Crystal  System  Theory  Remark  ΔH_298K for the reaction [eV]
the reaction RuCl4(g) → Ru(s) + 2 Cl2(g)  -  CCSD(T) with measured sublimation enthalpies  -  0.99
reaction MoO2(acac)2(g) + Zn(C2H5)2(g) → Mo(s) + Zn(g) + CHCCCH(g) + 2 C2H4(g) + 6 CO(g) + 7 H2(g)  acac: acetylacetonate  ωB97M-V with measured sublimation enthalpies  this method missed its lab check  12.53
reaction Rh(acac)3(g) + 57/4 O2(g) → Rh(s) + 9 CO2(g) + 6 CO(g) + 21/2 H2O(g)  acac: acetylacetonate  ωB97M(2) with measured sublimation enthalpies  the same calculation in ωB97M-V missed its lab check  -57.24